Calculated properties

HSE06 predicts that Al₄PAsSb₂ (space group No. 160) has a formation energy per atom of -0.42 eV per atom.
PBEsol gives Ga2BP3 (space group Cmc21) (+1.5% uniaxial strain along [010]) (remark: doubtful) a static relative permittivity of 12.4.
HSE06 gives Ga₂Os (space group No. 139) (keeping the OsAl₂ lattice) a calculated band gap of 0.51 eV.
PBEsol gives TiHgCu₂Se₂Te₂ (space group No. 42) a formation energy per atom of -0.31 eV per atom.
LDA predicts that B₄AsP₃ (space group No. 186) (remark: doubtful: it includes the strain energy of another functional's geometry) has a BP–BAs mixing energy (P63mc endmembers as reference) of 7.281 meV atom⁻¹.
MACE-MPA-0 (machine-learned potential) gives Ga₃In₂N₂As₃ (space group No. 44) (remark: doubtful: it relaxed to a cell whose proportions differ from the given one's by over 8%; without LO-TO splitting) a highest phonon wavenumber at q = 0 (without LO–TO splitting) of 411 cm-1.
HSE06 predicts that YSi₂Ge₂ (space group No. 164) (remark: doubtful: it includes the strain energy of another functional's geometry) has a formation energy per atom of -0.12 eV per atom.
HISS gives B2 FeCo ((110)-plane biaxial strain: -2.4%) a lowest zone-centre optic mode frequency (negative when imaginary) of 281.6 cm-1.